According to DFT (r2SCAN), the (100) surface plane of K2MoO3S [C2/m, No. 12] (terminated by K over O) has a surface energy of 0.4 J/m². According to DFT (r2SCAN), the (010) surface of Sr3WO6 [P21/c] (ending in O over O and SrO) has a surface energy of 1.0 J/m². According to r²SCAN+rVV10, the (001) surface plane of InAlCl4 [Pnma, No. 62] (terminated by 2 Cl over In, Al and Cl) has a surface energy of 0.2 J/m². At the DFT (r2SCAN) level, the (010) surface plane of Ba2V2O7 [C2/m, No. 12] (terminated by Ba over 2 O) shows a surface energy of 0.5 J/m². At the r²SCAN+U level, the (1-10) surface plane of BaMoF6 [P-1, No. 2] (terminated by F over F and F) shows a surface energy of 0.3 J/m². At the DFT (r2SCAN) level, the (010) surface plane of Ga2Ge2O7 [P21/c, No. 14] (terminated by O over O and Ga) shows a surface energy of 1.1 J/m². At the DFT (r2SCAN) level, the (210) surface plane of Rh2Sn [Pnma, No. 62] (terminated by RhSn over Rh) shows a surface energy of 1.5 J/m². According to DFT (r2SCAN), the (110) surface plane of parakeldyshite (Na2ZrSi2O7) (terminated by O over Na) has a surface energy of 1.0 J/m².